Computed values

Task: estimate the r²SCAN result for NiPt3 [Imm2].
Answer: ρ × λ (worst axis) 10.1 ×10⁻¹⁶ Ω m² and degree of transport spin polarisation 26 %

Q: What does r²SCAN give for Fe2Co [C2/m]?
A: The ρ × λ (worst axis) is 10.7 ×10⁻¹⁶ Ω m² and the degree of transport spin polarisation is 70 %.

Task: estimate the r2SCAN+rVV10 result for ZrTiTe3 [Cmc21].
Answer: ρ × λ (worst axis) 222 ×10⁻¹⁶ Ω m² and degree of transport spin polarisation -15 %

Task: estimate the r²SCAN result for HfRhGe [Pnma].
Answer: ρ × λ (worst axis) 22.3 ×10⁻¹⁶ Ω m²

Q: What does r²SCAN give for HfTiAs [I4/mmm]?
A: The ρ × λ (worst axis) is 48.5 ×10⁻¹⁶ Ω m².

Q: What does r²SCAN give for CuAu4Si [P4/mmm]?
A: The ρ × λ (worst axis) is 10.8 ×10⁻¹⁶ Ω m².

Q: What does r²SCAN give for Zr3N2S [P63/mmc]?
A: The ρ × λ (worst axis) is 24.6 ×10⁻¹⁶ Ω m².

Task: estimate the r²SCAN result for MgHfZn17 [R3m].
Answer: ρ × λ (worst axis) 22.9 ×10⁻¹⁶ Ω m²

Q: What does r²SCAN give for CuAgAu4Zn2 [R-3m]?
A: The ρ × λ (worst axis) is 12.0 ×10⁻¹⁶ Ω m².

Q: What does r²SCAN give for YIn2 [Imma]?
A: The ρ × λ (worst axis) is 20.4 ×10⁻¹⁶ Ω m².

Q: What does r²SCAN give for Ca2RhPtP2 [Pmc21]?
A: The ρ × λ (worst axis) is 32.7 ×10⁻¹⁶ Ω m².

Q: What does r²SCAN give for Ca5MgAg4 [P4/mmm]?
A: The ρ × λ (worst axis) is 14.2 ×10⁻¹⁶ Ω m².

Task: estimate the r²SCAN result for Sc6IrAg5 [Immm].
Answer: ρ × λ (worst axis) 17.3 ×10⁻¹⁶ Ω m²

Task: estimate the r²SCAN result for Ca2Ni3IrGe4 [P-4m2].
Answer: ρ × λ (worst axis) 50.3 ×10⁻¹⁶ Ω m²

Q: What does r²SCAN give for Mn5Sb4 [P-6m2]?
A: The ρ × λ (worst axis) is 26.9 ×10⁻¹⁶ Ω m² and the degree of transport spin polarisation is 74 %.

Q: What does r²SCAN give for BaCu3In2 [Cmcm]?
A: The ρ × λ (worst axis) is 28.7 ×10⁻¹⁶ Ω m².

Task: estimate the r²SCAN result for Pt2GeSi [P21/m].
Answer: ρ × λ (worst axis) 23.1 ×10⁻¹⁶ Ω m²

Q: What does r²SCAN give for Ag2In8Ga [C2/m]?
A: The ρ × λ (worst axis) is 14.5 ×10⁻¹⁶ Ω m².

Q: What does r2SCAN+rVV10 give for La8As3SeS4 [R-3m]?
A: The ρ × λ (worst axis) is 23.2 ×10⁻¹⁶ Ω m².

Q: What does r²SCAN give for Sc2TiAuN [P4/mmm]?
A: The ρ × λ (worst axis) is 23.0 ×10⁻¹⁶ Ω m².

Task: estimate the r²SCAN result for Ba4AgBi [C2/c].
Answer: ρ × λ (worst axis) 116 ×10⁻¹⁶ Ω m² and degree of transport spin polarisation 3 %

Q: What does r²SCAN give for Cu5Ge4 [C2]?
A: The ρ × λ (worst axis) is 15.0 ×10⁻¹⁶ Ω m².

Q: What does r²SCAN give for Ca2AuGe [P4/mmm]?
A: The ρ × λ (worst axis) is 24.5 ×10⁻¹⁶ Ω m².

Task: estimate the r²SCAN result for Ti3Ni2In3 [P-62m].
Answer: ρ × λ (worst axis) 35.8 ×10⁻¹⁶ Ω m² and degree of transport spin polarisation -32 %

Q: What does r²SCAN give for NbZnAl2 [I-4m2]?
A: The ρ × λ (worst axis) is 16.3 ×10⁻¹⁶ Ω m².

Q: What does r²SCAN give for Au2ZnGa2 [P63/mmc]?
A: The ρ × λ (worst axis) is 14.4 ×10⁻¹⁶ Ω m².

Q: What does r²SCAN give for LaZnAl3 [I4mm]?
A: The ρ × λ (worst axis) is 29.8 ×10⁻¹⁶ Ω m².

Task: estimate the r²SCAN result for SrPd6Sb4 [P-6m2].
Answer: ρ × λ (worst axis) 21.1 ×10⁻¹⁶ Ω m²

Task: estimate the r²SCAN result for V6NiRh5 [Immm].
Answer: ρ × λ (worst axis) 15.1 ×10⁻¹⁶ Ω m²

Q: What does r²SCAN give for Mg3Pd7As4 [C2/m]?
A: The ρ × λ (worst axis) is 42.8 ×10⁻¹⁶ Ω m².

Task: estimate the r²SCAN result for La3MgCu2 [P4/mmm].
Answer: ρ × λ (worst axis) 24.4 ×10⁻¹⁶ Ω m²

Q: What does r²SCAN give for LaCuAl [P21/c]?
A: The ρ × λ (worst axis) is 26.5 ×10⁻¹⁶ Ω m².